First-principles data

| Compound | Case | Method | Remark | Isotropic ¹⁴N hyperfine coupling a [MHz] | Axial ¹⁴N hyperfine coupling b (A∥ = a + 2b) [MHz] |
|---|---|---|---|---|---|
| β-Si3N4 | boron-for-silicon substitution complexed with a phosphorus-for-silicon substitution, charge -1, spin 1/2, about C1 symmetry, nucleus: N with 1 P at 1.71 Å and 2 Si at 1.74 to 1.75 Å, 1.71 Å from the atom with the most spin | r²SCAN on HSE06 geometries | this charge is never the stable one; in a test radical the isotropic part was over 25% off the all-electron value | 50.3 | 2.10 |